When Th2HgP2 [P4/nmm] is calculated with DFT (r2SCAN), the volume is 25.0 A^3/atom. When LiCaRh4B4 [F222] is calculated with DFT (r2SCAN), the E_form is -0.54 eV atom⁻¹.